Simulation summary

With HSE06 on r²SCAN geometries, we obtain for a Zn atom (bonded to 4 O at 1.89 to 2.39 Å) in amorphous indium gallium zinc oxide with an atomic ratio of In:Ga:Zn = 3:1:2 (sample 3, generated by quenching, no defect introduced) (remark: such values missed their lab check; a learned potential made the glass) a nuclear quadrupole coupling constant C_Q of ⁶⁷Zn of 41.9 MHz. Calculations on a Zn atom (bonded to 4 O; 3.62 Å from the defect) at an O vacancy (charge +2; the missing O was bonded to 1 In, 2 Ga and 1 Zn; nearest metals In at 2.4 Å, Ga at 2.5 Å, Zn at 2.5 Å, Ga at 2.7 Å and Ga at 3.3 Å) in low-density a-InGaZnO<sub>4</sub> (ρ = 5.53 g/cm³) with HSE06 on r²SCAN geometries (remark: such values missed their lab check; a learned potential made the glass) yield a nuclear quadrupole coupling constant C_Q of ⁶⁷Zn of -24.2 MHz. With DFT (r2SCAN), we obtain for a Zn atom (bonded to 4 O; 2.67 Å from the defect) at interstitial H (charge +1; as a hydroxyl; nearest metals Zn at 2.4 Å, In at 2.4 Å, Zn at 2.5 Å, Zn at 2.7 Å and Zn at 2.7 Å) in amorphous In-Ga-Zn oxide (In:Ga:Zn = 1:3:2) (remark: such values missed their lab check; a learned potential made the glass) a nuclear quadrupole coupling constant C_Q of ⁶⁷Zn of -20.5 MHz and an EFG asymmetry parameter η of 0.29. With DFT (r2SCAN), we obtain for a Zn atom (bonded to 3 O; to 4 O without the defect; 3.59 Å from the defect) at interstitial H (charge -1; as a hydroxyl; nearest metals Zn at 2.5 Å, Zn at 2.5 Å, Zn at 2.7 Å, In at 2.9 Å and Zn at 3.1 Å) in non-crystalline In-Zn oxide of metal composition In:Zn = 1:2 (remark: such values missed their lab check; a learned potential made the glass; it may ionize in a larger cell; metals trap two of the electrons, and in HSE06 such forms are almost never as stable as charge +1; includes a lasting rearrangement of the glass) a nuclear quadrupole coupling constant C_Q of ⁶⁷Zn of 23.5 MHz and an EFG asymmetry parameter η of 0.86.